carbon-bridged OSG (SiCOH) with bridging CH2:O = 1:3 (model Si32C16O48H32), one NO molecule, at one cell's lowest site, centred 2.93 Å from the nearest atom of the undisturbed glass, closest contact N to O 2.76 Å, at rest | r2SCAN+rVV10 (remark: the glass is a bond-switching model; the search can miss sites where the gas takes an electron or reacts) | QTAIM charge of the molecule -0.03 e | retained fraction of the free molecule's spin moment, m/m_free 0.97 | separation of the bonded atoms in the molecule 1.166 angstrom | displacement of the most displaced atom of the amorphous host 0.08 angstrom | strain energy stored in the glass 0.01 eV
amorphous SiO2 with 4.1 OH per nm², reaction O-H* + Ru(tmm)(CO)3 → O-Ru(CO)3(tmm·H)* (Ru(tmm)(CO)3 = tricarbonyl(trimethylenemethane)ruthenium) at a full inhibitor layer of trimethoxy(phenyl)silane (bound by SiPh(OMe)3 + H* → SiC8H11O2* + CH4O; 2.1 per nm²), less one molecule per cell,, 1.45 nm² cell | ωB97M-V//r2SCAN+rVV10 (remark: not checked against measurements; from a constrained structure, not a true saddle; one patch of a glass that a learned potential made; the reference layer relaxed to a lower form; the slab has a lower form) | transition-state energy relative to the separated reactants 0.91 eV | barrier height measured from the adsorbed state 1.74 eV | change in transition-state energy due to the inhibitor (inhibited − uninhibited, most favorable site on each) 0.78 eV